Simulation summary

HSE06 on r2SCAN geometries run on amorphous InGaZnO4 of low density (4.75 g/cm³), Ga atom (bonded to 5 O; to 4 O without the defect; 2.81 Å from the defect) at an O vacancy holding two H (charge +2; as one H on metal and a hydroxyl; the missing O was bonded to 1 Ga and 2 Zn; nearest metals Ga at 1.8 Å, Zn at 2.5 Å, Zn at 2.8 Å, In at 3.1 Å and Ga at 3.7 Å) (remark: such values missed their lab check; a learned potential made the glass; the sign means little, as η is near 1) finished: quadrupole interaction constant C_Q of the ⁷¹Ga nucleus = -23.9 MHz